Y2SnGe (space group Amm2), 1 + 1 superlattice; r²SCAN-L (remark: doubtful: it includes the strain energy of another functional's geometry); ΔE$_{f}$ -0.82 eV per atom
NbMoCN (space group P$\bar{3}$m1, trigonal), superlattice, 2/2 stacking; DFT (PBEsol); ΔE$_{f}$ -0.55 eV per atom
Hf3Nb3Si2 (space group R32), 1 + 1 superlattice; DFT (PBEsol); ΔE$_{f}$ -0.32 eV per atom
FeNiZn$_{4}$Ag$_{2}$ (space group P4/mmm, tetragonal); DFT (PBEsol); ΔE$_{f}$ 0.00 eV per atom
GdInAl$_{2}$ (space group P4/mmm, tetragonal); PET-OMat-S (machine-learned potential); ΔE$_{f}$ -0.39 eV per atom
ZnPd3 (space group P63/mmc); optPBE-vdW (remark: doubtful: it includes the strain energy of another functional's geometry); ΔE$_{f}$ -0.27 eV per atom
LiCo$_{2}$Si (space group Fm$\bar{3}$m, cubic); hybrid DFT (HSE06); ΔE$_{f}$ -0.20 eV per atom
W6SnPb (space group Pm-3), 1 + 1 superlattice; PET-OMAD-S (machine-learned potential); ΔE$_{f}$ 0.57 eV per atom
Mg$_{2}$Zn$_{2}$Cd$_{2}$S$_{4}$TeSe (space group Cm, monoclinic), superlattice, 1/1 stacking; DFT (PBEsol); ΔE$_{f}$ -0.83 eV per atom
MoPt2 (space group Immm); OFR2 (remark: doubtful: it includes the strain energy of another functional's geometry); ΔE$_{f}$ -0.39 eV per atom
Mn$_{2}$FeGa (space group P4/mmm, tetragonal); DFT (PBEsol); ΔE$_{f}$ -0.05 eV per atom
Ta$_{3}$Ti$_{3}$Ge$_{2}$ (space group R32, rhombohedral), superlattice, 1/1 stacking; DFT (r2SCAN); ΔE$_{f}$ -0.31 eV per atom
Eu$_{2}$HFCl$_{2}$ (space group P$\bar{4}$m2, tetragonal), superlattice, 1/1 stacking; DFT (r2SCAN); ΔE$_{f}$ -2.64 eV per atom
Na$_{2}$SrCaSb$_{2}$ (space group P$\bar{4}$m2, tetragonal), superlattice, 1/1 stacking; vdW-DF (remark: doubtful: it includes the strain energy of another functional's geometry); ΔE$_{f}$ -0.89 eV per atom
As2 La1 O2 Y1 Zn2 (space group No. 99), 1 + 1 superlattice; DFT (r2SCAN); ΔE$_{f}$ -2.08 eV per atom
ScRuGa (space group Imma, orthorhombic); hybrid DFT (HSE06); ΔE$_{f}$ -0.68 eV per atom